DFT results

| compound | case | method | remark | log10 of the net turnover frequency in s⁻¹ at 150 °C, neglecting competing reactions | log10 of the net turnover frequency in s⁻¹ at 250 °C, neglecting competing reactions | log10 of the net turnover frequency in s⁻¹ at 350 °C, neglecting competing reactions |
|---|---|---|---|---|---|---|
| amorphous SiO<sub>2</sub> film surface with an areal OH density of 4.1/nm² | reaction O-H* + HfCp2Cl2 → O-Hf(C5H5)2Cl* + HCl (HfCp2Cl2 = dichlorobis(cyclopentadienyl)hafnium) at a full inhibitor layer of (dimethylamino)trimethylsilane (bound by SiMe3(NMe2) + H* → SiC3H9* + C2H7N; 2.8 per nm²), less one molecule per cell,, surface cell area 1.45 nm², p = 10 Pa | transition-state theory on HSE06-D3(BJ)//r²SCAN+rVV10 | not checked against measurements; one patch of a glass that a learned potential made; the slab has a lower form; with estimated vibrations | -9.9 | -8.3 | -7.2 |